When CuPt-ordered In0.5Ga0.5P (01-18) (R3m, no. 160) (terminated by InGaP over P, from the bulk band edges) is calculated with r²SCAN, the E_vac − E_CBM is 4.10 eV. We ran r²SCAN+rVV10 on Sb1 Se2 (31-2) (C2/m, no. 12) (terminated by Se over Se, Se and SbSe, from the bulk band edges) and found that its E_vac − E_CBM is 4.14 eV. When Mg1 O4 Sc2 (100) (Fd-3m, no. 227) (terminated by half a layer of Mg over Sc2O4, from the bulk band edges) is calculated with r²SCAN, the E_vac − E_CBM is 1.70 eV. When Ba1 P4 Te2 (001) (Pnma, no. 62) (terminated by Te over P, P, BaTe and 2 P, from the bulk band edges) is calculated with r²SCAN+rVV10, the E_vac − E_CBM is 3.77 eV. When wurtzite aluminum phosphide (11-20) (P63mc, no. 186) (terminated by AlP over AlP, from the bulk band edges) is calculated with HSE, the E_vac − E_CBM is 3.40 eV. We ran r²SCAN on Al1 Ge1 P1 (10-11) (P3m1, no. 156) (terminated by Ge over Al, from the bulk band edges) and found that its E_vac − E_CBM is 3.99 eV. We ran r²SCAN on F6 Li1 Rh1 (0001) (R-3, no. 148) (terminated by half a layer of Li over 3 F, from the bulk band edges) and found that its E_vac − E_CBM is 8.75 eV. When Ba3 O1 Sb2 (110) (Pbam, no. 55) (terminated by Ba over Ba and Sb, from the bulk band edges) is calculated with r²SCAN+rVV10, the E_vac − E_CBM is 2.10 eV. We ran r²SCAN on Al4 O15 Sr6 Y2 (100) (C2, no. 5) (terminated by Sr over O, from the bulk band edges) and found that its E_vac − E_CBM is -1.88 eV. We ran r²SCAN on Cu2 O5 Sr3 (110) (Immm, no. 71) (terminated by half a layer of O over Sr3Cu2O3, from the bulk band edges) and found that its E_vac − E_CBM is 3.56 eV. We ran HSE on Mn1 O4 Ti2 (110) (I41/a, no. 88) (terminated by half a layer of Mn over O, from the bulk band edges) and found that its E_vac − E_CBM is 2.84 eV. When the (100) surface of Cs3CdCl5 (I4/mcm) (ending in CsCl2 over CsCdCl, from the bulk band edges) is calculated with r²SCAN+rVV10, the E_vac − E_CBM is 1.93 eV.